First-principles data

Formula & System & Theory & Remark & Result \\
\hline
bare Cu(100) & ordered monolayer of the phosphonic acid C11H25O3P (R-PO(OH)2 → RPO3H* + ½ H2, R = undecyl), 5.26 molecules per nm², 2 per cell & r²SCAN+rVV10 on rev-vdW-DF2 geometries & not checked against measurements & work function of the uncoated surface 4.66 eV \\
a-Al$_2$O$_3$ (7.2 OH/nm²) after the reaction O-H* + Mo(NtBu)2(NMe2)2 → O-Mo(NtBu)2(NMe2)* + HNMe2 & H2 adsorbed, 2.22 nm² cell & r²SCAN+rVV10 & one patch of a glass that a learned potential made; the precursor's own reaction is doubtful; the slab has a lower form & change in the cell's dipole moment on adsorption (positive if its positive end points outward) 0.02 e Å; zero-point correction to the adsorption energy 0.07 eV; harmonic entropy of adsorption (250 °C, 1 bar) -76 J/(mol K) \\
dipolar dissociation (DD) channel e⁻ + PHCl → Cl⁻ + [PH]⁺ + e⁻ (gas phase) & - & PBE0-D3(BJ)//ωB97X-D3(BJ) & not checked against measurements & thermochemical threshold energy at 0 K 10.11 eV \\
amorphous HfO$_2$ with 6.7 OH per 100 Å² of surface & reaction HfI4 → HfI4* (between the inhibitors) at a full inhibitor layer of (dimethylamino)trimethylsilane (bound by SiMe3(NMe2) + H* → SiC3H9* + C2H7N; 2.5 per nm²), less one molecule per cell,, 1.19 nm² cell & r²SCAN+rVV10 & not checked against measurements; one patch of a glass that a learned potential made & reaction energy (from the separated reactants to the adsorbed products) -2.06 eV \\
the gas-phase oxidative addition Pt(CH3)2 + NH3 → PtH(CH3)2(NH2) & - & ωB97M-V//ωB97X-D3(BJ) & - & Eckart tunneling factor at the highest transition state (100 °C) 1.8; Eckart tunneling factor at the highest transition state (200 °C) 1.4; Eckart tunneling factor at the highest transition state (300 °C) 1.3; Eckart tunneling factor at the highest transition state (400 °C) 1.2 \\
the gas-phase dissociation SiF2(NH2)⁻ → SiF(NH2) + F⁻ & - & ωB97M-V//ωB97X-D3(BJ) & not checked against measurements & dissociation energy at 0 K 2.83 eV \\
amorphous GaZnO_x (Ga/Zn = 5/1) & Ga atom (neighbours O at 1.82, 1.87 and 1.89 Å; nearest metal Ga at 2.83 Å; 1.71 Å from the defect) with the most spin in its sphere at an O vacancy (charge +1; the missing O was bonded to 3 Ga and 1 Zn; nearest metals Ga at 1.7 Å, Ga at 2.1 Å, Ga at 2.1 Å, Zn at 2.7 Å and Ga at 3.5 Å) & r2SCAN & not checked against measurements; a learned potential made the glass; this method's Ga and In couplings were 30 to 70% too small in two measured radicals; the isotropic part lacks core polarization; this form is never the stable one in HSE06 & isotropic ⁶⁹Ga hyperfine coupling 1575 MHz; principal ⁶⁹Ga hyperfine value (smallest in size) 1507 MHz; principal ⁶⁹Ga hyperfine value (middle in size) 1508 MHz; principal ⁶⁹Ga hyperfine value (largest in size) 1711 MHz \\
surface-bound Al(C$_2$H$_5$)I on aluminum-terminated Al$_3$Ti(110) & - & rev-vdW-DF2 & this method missed its lab check & formation energy (against Al(s), CH4(g), HI(g) and H2(g)) -0.99 eV \\
In-Ga-Zn oxide (amorphous, 2:1:1 metal atomic ratio) & In atom (neighbours O at 2.06, 2.07, 2.09, 2.15 and 2.19 Å; nearest metal In at 3.08 Å; 4.14 Å from the defect) at an O vacancy holding one H (charge 0; as H on metal; the missing O was bonded to 1 In, 1 Ga and 1 Zn; nearest metals Zn at 2.0 Å, Ga at 2.2 Å, In at 2.2 Å, Ga at 3.0 Å and Zn at 3.5 Å) & r2SCAN & a learned potential made the glass; the structure isn't a minimum in HSE06; it may ionize in a larger cell; this form is never the stable one in HSE06 & net s spin on the atom (in its PAW sphere) 0.003 electrons; net p spin on the atom (in its PAW sphere) 0.002 electrons; net d spin on the atom (in its PAW sphere) 0.001 electrons \\
gaseous HfF4(SMe2)⁺ & doublet, in loosely held pieces, cation of: (dimethyl sulfide)tetrafluorohafnium & ωB97X-D3(BJ) & - & zero-point energy 2.285 eV \\
gaseous TeHMe⁺ & doublet, cation of: hydrido(methyl)tellurium & ωB97X-D3(BJ) & - & Hirshfeld charge on the Te atom 0.74 e; Hirshfeld charge on the lone H on the central Te 0.08 e; Hirshfeld charge on the methyl ligand 0.18 e; Hirshfeld spin population on the Te atom 0.93; Hirshfeld spin population on the lone H on the central Te 0.01; Hirshfeld spin population on the methyl ligand 0.06 \\
Cl-covered Si(001)-2×1, with one C atom just under the site & reaction SiH4(g) + Cl* → H* + SiH3Cl(g) (exchange with a surface group; the two bonds swap partners) at a surface Si atom, 2.36 nm² cell & transition-state theory on r²SCAN+rVV10 & not checked against measurements & log10 of the rate of crossing the barrier in s⁻¹ (from the gas at 1 Torr, per free site, 400 °C) -8.2; log10 of the rate of crossing the barrier in s⁻¹ (from the gas at 1 Torr, per free site, 600 °C) -5.7; log10 of the rate of crossing the barrier in s⁻¹ (from the gas at 1 Torr, per free site, 800 °C) -4.1; log10 of the rate of crossing the barrier in s⁻¹ (from the gas at 1 Torr, per free site, 1000 °C) -2.9 \\
amorphous GeO$_2$ with one added Mg atom & Fermi level at mid-gap & r2SCAN & not checked against measurements; a learned potential made the glass & most stable charge state 2 e \\
interstitial oxygen impurity just beneath the (111) face of iridium & 1.7 O atoms/nm², most stable site 2.15 to 4.3 Å deep & rev-vdW-DF2 & - & height of O above the clean surface's top atoms -3.64 Å; distance from O to the nearest Ir 1.95 Å; Bader charge of O -0.85 e \\
clean (110) surface of molybdenum & reaction MoO2Cl2 → MoO2Cl* + Cl* at a full inhibitor layer of C6H6 (bound by C6H6 → C6H5* + ½ H2; 2.6 per nm²), less one molecule per cell,, 1.54 nm² cell & r²SCAN+rVV10 & not checked against measurements & reaction energy (from the separated reactants to the adsorbed products) -5.45 eV \\
gas-phase oxidative addition Rh(Me-amd)(CO)2 + H2 → RhH2(Me-amd)(CO)2 & Me-amd: N,N'-dimethylacetamidinate & transition-state theory with Eckart tunneling on PBE0-D3(BJ)//ωB97X-D3(BJ) & the same calculation in ωB97M-V missed its lab check on rates; may be far slower at low pressure & log10 of the rate constant in cm³ molecule⁻¹ s⁻¹ (100 °C, high-pressure limit) -22.9; log10 of the rate constant in cm³ molecule⁻¹ s⁻¹ (200 °C, high-pressure limit) -20.5; log10 of the rate constant in cm³ molecule⁻¹ s⁻¹ (300 °C, high-pressure limit) -19.0; log10 of the rate constant in cm³ molecule⁻¹ s⁻¹ (400 °C, high-pressure limit) -17.9 \\
B3 (zinc blende) GaN containing 12.5 at.% substitutional Mg (cation-site basis) and 4.17% compensating V_N (N-site basis) & stress-free, one quasi-random Ga42Mg6N46 cell & PBEsol & not checked against measurements & energy relative to the wurtzite phase 27.8 meV per formula unit \\
SrTiO$_3$ perovskite & (111) film clamped to the lattice of SrVO3, space group P-1, pseudocubic axes a ≤ b ≤ c, single domain at 0 K and fixed strain & r²SCAN+rVV10 with PBEsol's Born charges and ε∞ & this method missed its lab check; functionals disagree over twofold along one direction; omits the quantum motion that keeps real SrTiO3 non-polar & lowest principal static permittivity 190; middle principal static permittivity 225; highest principal static permittivity 460 \\
the aqueous cleavage of the Si-N bond of Si(NH2)3-NH2 (a cluster model of silicon nitride) by H2F3⁻ & 3 further explicit waters, etchant at 1 mol/L, associative path & r²SCAN-D4/SMD//B3LYP-D4 & this method missed its lab check; ωB97M-V's Si-N barriers are far below those from measured etch rates & Gibbs energy barrier at 25 °C (largest rise from the reactants or any minimum reached first) 23.9 kJ/mol; log10 of the Eyring rate per bond in s⁻¹ (25 °C, 1 mol/L of etchant) 8.6 \\
clean (110) surface of tungsten & reaction HfCp(NMe2)3 → C11H22HfN3* + H* (by C-H scission; HfCp(NMe2)3 = (cyclopentadienyl)tris(dimethylamido)hafnium) at a full inhibitor layer of HCOOH (bound by HCOOH → CHO2* + ½ H2; 7.4 per nm²), less one molecule per cell,, 1.48 nm² cell, gas at 10 Pa & transition-state theory on optB88-vdW//r²SCAN+rVV10 & not checked against measurements; a product has no bond to the surface, and might desorb; assumes that the H is carried off; with estimated vibrations & log10 of the net rate per site in s⁻¹, ignoring competing reactions (150 °C) -4.4; log10 of the net rate per site in s⁻¹, ignoring competing reactions (250 °C) -5.0; log10 of the net rate per site in s⁻¹, ignoring competing reactions (350 °C) -5.3 \\
the gas-phase dissociative ionization e⁻ + BH3(NMe3) → BH2(NMe3) + H⁺ + 2 e⁻ & - & PBE0-D3(BJ)//ωB97X-D3(BJ) & not checked against measurements & thermochemical threshold energy at 0 K 17.79 eV \\
gaseous VCl2 & name: vanadium dichloride & ωB97X-D3(BJ) & - & zero-point energy 0.056 eV \\
melt-quenched amorphous InGaZnO$_4$ (quench rate 3 K/ps) & Zn atom (bonded to 3 O; to 4 O without the defect; 1.75 Å from the defect) at an O vacancy (charge 0; the missing O was bonded to 3 In and 1 Zn; nearest metals Zn at 1.7 Å, In at 1.8 Å, In at 2.6 Å, In at 3.1 Å and In at 3.3 Å) & r2SCAN & not checked against measurements; a learned potential made the glass; with the core hole its sign may differ & initial-state Zn 1s binding-energy shift (relative to its element's mean in the defect-free film) 0.59 eV; initial-state Zn 1s binding-energy shift (relative to the same atom without the defect) 0.71 eV \\
Cl-doped amorphous In-Zn-O (one Cl_O, In:Zn = 2:1) & at an O site originally bonded to Zn at 1.87 Å, In at 2.04 Å, Zn at 2.05 Å & HSE06 (relaxed in HSE06) & a learned potential made the glass; not checked against measurements; one site in one model & transition level below conduction band (+1/-1) -0.59 eV \\